Calculated properties

- the reaction NCCN* → CCN* + N* on Ru(10-15): harmonic transition-state theory on RPBE//rev-vdW-DF2 log10 kf(200 °C) in s⁻¹ 4.4, log10 kf(300 °C) in s⁻¹ 6.0, log10 kf(400 °C) in s⁻¹ 7.2, 300 °C reverse rate constant per site at unit coverages, log10(k/s⁻¹) -6.9
- the reaction Mo(cyclo[CCHCHCHCHCH])(CO)3* → Mo(CO)3* + cyclo[CCHCHCHCHCH]* on Mo(110): harmonic transition-state theory on RPBE//rev-vdW-DF2 log10 kf(200 °C) in s⁻¹ 4.3, log10 kf(300 °C) in s⁻¹ 5.6, log10 kf(400 °C) in s⁻¹ 6.5, 300 °C reverse rate constant per site at unit coverages, log10(k/s⁻¹) 4.3